First-principles data

hydroxyl-covered monoclinic ZrO2(-111) with a bridging OH density of 4.5 × 10¹⁴ cm⁻², surface Zr atom (bonded to 6 O, and to O of the adsorbate; 1.6 Å below the adsorbate-free surface's top heavy atom; one of 2 alike) beside intact adsorbed HCOOH, 0.75 nm⁻² coverage by PBEsol ΔSCF on r2SCAN+rVV10 geometries (remark: its lab check passed, but had no case like this; at best metastable, as a reacted form is lower; a bond of the surface opens; less sure for a transition metal in a compound) -> Zr 3d5/2 CLS relative to the substrate component 0.20 eV